NiSn, (11$\bar{2}$0)-oriented film, roughly 14 Å in thickness, outermost Sn sites occupied by Al / DFT-PBEsol / work function φ 4.33 eV
ordered MgZr$_{0.75}$Ti$_{0.25}$O$_3$ in P$\bar{1}$, #2 / DFT-HSE06 / theoretical density 4.623 g/cm^3 / mean nearest-neighbor separation 2.009 Å / lattice parameter a 5.243 Å / b lattice parameter 5.413 Å / c lattice constant 7.734 Å / Ti–neighbour distance averaged over the 6 closest atoms 1.970 Å
LaZn$_2$Ga$_2$ in Fmmm, #69 / DFT-r2SCAN / density of states within about 0.4 eV of the Fermi energy 0.322 states/eV per atom
CsKO2 in C2/c, Ca substituting for K, 1 in 8 / r²SCAN+D3(BJ) / total magnetization of the cell 1 Bohr magnetons / max. atomic spin moment m$_s$ 0.039 Bohr magnetons